Computed values

Task: estimate the WC result for MnMoN<sub>2</sub> (#187) (remark: not the ground state).
Answer: magnetization M 0.71 Bohr magnetons per atom